DFT results

Compound; Case; Theory; QTAIM atomic charge of Se in the ground state [e]; Defect-induced change in the Bader charge on selenium [e]
cubic zinc selenide; titanium on the zinc site (TiZn), charge +2, atom: Se with 1 Ti at 2.42 Å and 3 Zn at 2.57 to 2.58 Å, 2.4 Å from the defect; r²SCAN; -0.86; -0.06